{"formula": "Na₂FrAsO₄", "sg": "I-42m", "xc": "PBEsol", "theoretical band-gap energy [eV]": 3.02}
{"formula": "GaYSc₂N₄", "sg": "R3m", "case": "cell parameters taken from Sc₂InGaN₄", "xc": "r²SCAN+D3(BJ)", "theoretical band-gap energy [eV]": 0.82}
{"formula": "TaInO₄", "sg": "C2/m", "case": "-0.75% strain applied along the [010] axis", "xc": "RS-DDH", "theoretical band-gap energy [eV]": 5.98}
{"formula": "ZnCd₄S₄Se", "sg": "R3m", "xc": "HISS", "theoretical band-gap energy [eV]": 2.54}